Computed values

Compound  Symmetry  Case  Functional  E<sub>surf</sub> [J/m2]
SnNb<sub>5</sub>  Cmmm  (151) facet  r2SCAN meta-GGA  2.11
AgMgCa  Pnma  (100) facet  r²SCAN+rVV10  0.94